Computed values

[Ga(HO$_2$)$_3$(H$_2$O)$_2$](aq), trigonal bipyramidal, singlet, ligand bound by 3 O, protonated at O ×3; ligand, in any protonation state: peroxide / B3LYP-D4/C-PCM with no outer waters / bond length from Ga to the ligand's O: 1.898 Å / shortest bond length from Ga to water: 2.053 Å / longest bond length from Ga to water: 2.067 Å